First-principles data

[r2SCAN+rVV10] normal-density amorphous SiO₂ generated by bond switching, one Ne atom, static geometry at the minimum-energy site of one simulation cell, centre 3.11 Å from the closest atom of the guest-free glass, closest contact Ne···O = 3.11 Å (remark: the glass is a bond-switching model): Bader charge of Ne = -0.01 e, largest displacement of an atom of the glass = 0.01 Å, strain energy of the glass = 0.00 eV
[r2SCAN+rVV10] P-doped amorphous SiO2 (PSG) with eight Si atoms for every P atom (simulation cell Si₃₂P₄O₇₄), one Ne atom, saddle point at the diffusion bottleneck in one simulation cell, ring of 9 Si + 1 P + 10 O, center 2.21 Å from the nearest unperturbed host atom, closest contact d(Ne–O) = 2.49 Å (remark: the glass is a bond-switching model): Bader charge of Ne = -0.03 e, largest displacement of an atom of the glass = 0.29 Å, strain energy of the glass = 0.10 eV
[r2SCAN+rVV10] amorphous SiOCN with 11% H (modelled as Si40O40N18C10H14), one Ne atom, at one cell's lowest site, centred 2.68 Å from the nearest atom of the undisturbed glass, closest contact Ne to H 2.70 Å, at rest (remark: the glass is a bond-switching model): Bader charge of Ne = -0.01 e, largest displacement of an atom of the glass = 0.03 Å, strain energy of the glass = 0.00 eV